crystal	symmetry	case	method	remark	energy of formation [eV per atom]
Mo₂WTa₃	P4/mmm	-	rev-vdW-DF2	doubtful: it includes the strain energy of another functional's geometry	-0.16
Al₃Au₂RhHf₃	P6̄2m	-	DFT-HSE06	doubtful: it includes the strain energy of another functional's geometry	-0.82
Zr3S5Te	P31m	sheet, 1 layer	rVV10	-	-1.46
BiNa₂Rb₄As	C2/m	-	DFT (LDA)	doubtful: it includes the strain energy of another functional's geometry	-0.40
TiTaW	P3m1	-	DFT-r2SCAN	-	-0.03
V3MoGe8	Immm	-	PET-OMAD-S (machine-learned potential)	-	-0.22
Ga₂PdIrSr	P4/nmm	-	DFT-PBEsol	-	-0.63
Zn₂Ag₅Ba	Immm	-	PET-OMAD-S (machine-learned potential)	-	-0.07
Au2Cu2SnSb	I4mm	-	r2SCAN-L	doubtful: it includes the strain energy of another functional's geometry	0.00
SnW₂Te₂S₂Se₂	P1	-	MACE-MPA-0 (machine-learned potential)	doubtful: it includes the strain energy of another functional's geometry	-0.27
Ti₂ZrHfSe₈	C2/m	atomically thin sheet, 1 layer	r2SCAN+D3(BJ)	-	-1.32
MoYN₃	C2/c	-	PET-MAD-S 1.6 (machine-learned potential)	-	-1.14
Tl5In3C6	Pm	-	DFT-PBEsol	-	1.34
Sn₆SiGe₃	Imm2	-	PET-OMAD-S (machine-learned potential)	-	0.07
AuCuAg₄N₂Te₈	P4̄	-	DFT-r2SCAN	-	0.34
Ru₂LaGeP	I4mm	-	DFT-r2SCAN	-	-0.98
Al₄Au₂Sc₃	C2/m	-	r2SCAN-L	doubtful: it includes the strain energy of another functional's geometry	-0.63
ScPtAgIn	F-43m	-	DFT-PBEsol	-	-0.67
SnPbZn₂Rb₄	Amm2	-	vdW-DF3-opt1	doubtful: it includes the strain energy of another functional's geometry	-0.18
Al₅Cu₄Ni	P4/mmm	-	DFT-PBEsol	-	-0.29
Al₅P₂Sb₃	I4̄m2	-	r2SCAN+rVV10+SOC	doubtful: it includes the strain energy of another functional's geometry	-0.36
ZrHfAsP	P3̄m1	-	MACE-MPA-0 (machine-learned potential)	-	-1.26
MgYPd5AsP	P4mm	-	DFT-r2SCAN	-	-0.84
TiMnF₆	Fm3̄m	-	DFT-HSE06	-	-3.39
Pb2InGa3O8	R-3m	-	DFT-r2SCAN	-	-1.70
Sn₅AuP₄	I4/mmm	-	PET-OMat-S (machine-learned potential)	-	-0.03
Pt₂S₃Se	Cm	-	PET-MAD-S 1.6 (machine-learned potential)	doubtful: it includes the strain energy of another functional's geometry	-0.47
Ca2BiSbSe4F2	Imma	-	SevenNet-l3i5+D3(BJ) (machine-learned potential)	-	-1.75
Li₂K₃CsSb₂	Pm	-	PBEsol+D3	doubtful: it includes the strain energy of another functional's geometry	-0.53
Sn2Ge2S3Se5	Pm	sheet, 1 layer	r2SCAN+D3(BJ)	-	-0.28
In₂Mg₂Sr₂Ba	R3̄m	-	PET-MAD-S 1.6 (machine-learned potential)	-	-0.36
Bi₄Y₅La₃As₂Te₂	Cm	-	r2SCAN+D3(BJ)	doubtful: it includes the strain energy of another functional's geometry	-1.47